Calculated properties

The band of the O-H stretch of hydrogen-bonded OH bonded to Si (the 2nd highest in wavenumber of 4 such; one mode per cell) at the reacting site before the step Si-O-H* + HfCl4 → Si-O-HfCl3* + HCl (earlier: SiCl4 binds at O-H and loses Cl as HCl, then H2O replaces the grafted group's Cl with OH, releasing HCl (three times)) on α-cristobalite SiO2(101) slab bearing 4.9 single silanols (≡Si-OH) per square nanometer of surface (1.6 nm² cell) was studied in r²SCAN+rVV10 (remark: not checked against measurements), where its IR intensity per cell from the dynamic dipole normal to the surface equals 86 km/mol.